Q: What does r2SCAN meta-GGA give for Ba2PtO3 (space group Imm2)?
A: The magnetic moment per atom is 0.00 μ_B/atom.

Q: What does r2SCAN+rVV10 give for La2SnSb (space group R-3m)?
A: The magnetic moment per atom is 0.00 μ_B/atom.